Computed values

HSE06 hybrid DFT run on Mg2La3Ag [P4/mmm], Au substituting for Ag, 1 in 4 finished: ΔE_sub = -1.06 eV
r2SCAN+D3(BJ) run on Zr4S5SeTe2 [Pm], substitutional nitrogen on the sulfur site (site 5 of 5), 1/15 substitution finished: ΔE_sub = 1.05 eV
DFT (PBEsol) run on Y3Ru2Au [P4/mmm], Cu substituting for Au, 1 in 4 finished: ΔE_sub = 1.30 eV
DFT (PBEsol) run on Sc2ZnAl3 [R-3m], substitutional hafnium on the scandium site, 1/8 substitution finished: ΔE_sub = 0.22 eV
r2SCAN meta-GGA run on InSbTe2 [R3m], substitutional arsenic on the tellurium site (site 1 of 2), 1/14 substitution (remark: doubtful) finished: ΔE_sub = 0.45 eV
vdW-DF2 run on AgCu2PS4 [Pmn2_1], substitutional selenium on the sulfur site (site 1 of 3), 1/16 substitution (remark: doubtful: it includes the strain energy of another functional's geometry) finished: ΔE_sub = 0.59 eV
SG4 run on TaNbAsP [Pc], substitutional vanadium on the tantalum site (site 1 of 2), 1/8 substitution (remark: doubtful: it includes the strain energy of another functional's geometry) finished: ΔE_sub = 0.39 eV
rVV10 run on Hf2ZrTaS8 [Cm], N substituting for S (site 6 of 8), 1 in 16 finished: ΔE_sub = 0.41 eV
r2SCAN meta-GGA run on La2Pd4AgSi3 [P-4m2], substitutional aluminum on the silicon site (4-fold site), 1/12 substitution finished: ΔE_sub = -0.16 eV
r2SCAN+SOC run on AgCu3Al6 [P3m1], substitutional silicon on the aluminum site (site 2 of 6), 1/18 substitution finished: ΔE_sub = 1.00 eV
PET-OMat-S (machine-learned potential) run on FeCo2InN [P4/mmm], substitutional phosphorus on the nitrogen site, 1/6 substitution finished: ΔE_sub = 0.49 eV
DFT (PBEsol) run on In4AlP4As [I-4m2], substitutional zinc on the aluminum site, 1/5 substitution finished: ΔE_sub = 1.20 eV
DFT (PBEsol) run on Hf3Cu4Si4 [C2/m], substitutional indium on the silicon site (3-fold site), 1/12 substitution finished: ΔE_sub = 1.74 eV
DFT (PBEsol) run on Ru5Rh2Al7 [P2/m], substitutional copper on the ruthenium site (site 2 of 3), 1/10 substitution finished: ΔE_sub = 0.17 eV
PET-OMat-S (machine-learned potential) run on HfTaS3Se, substitutional iron on the tantalum site in a sheet, 1/6 substitution finished: ΔE_sub = 1.91 eV
SCAN run on Ta3B2 [P4/mbm], substitutional sodium on the tantalum site (12-fold site), 1/18 substitution (remark: doubtful: it includes the strain energy of another functional's geometry) finished: ΔE_sub = 4.06 eV